DFT results

| crystal | space group | case | method | work function [eV] |
|---|---|---|---|---|
| SrRh2Sb2 | I4/mmm, No. 139 | (103) surface | r²SCAN+rVV10 | 4.02 |
| Th3Ga4 | P-4m2, No. 115 | (111) surface | GGA-PBE | 3.72 |
| Pd2Pb2As | Cmc21, No. 36 | (010) surface | r²SCAN+rVV10 | 4.18 |
| Rh2Ge | Pnma, No. 62 | (012) surface | r2SCAN meta-GGA | 4.73 |
| C15 Laves phase BaPd2 | Fd-3m | (111) surface | GGA-PBE | 2.23 |
| Zr3Nb2Ga4 | P63/mcm, No. 193 | (11-22) surface | r2SCAN meta-GGA | 4.12 |
| Zr2AlN MAX phase | - | (10-10) surface | r²SCAN+rVV10 | 4.07 |
| rhodplumsite (Rh3Pb2S2) | - | (0001) surface | GGA-PBE | 4.37 |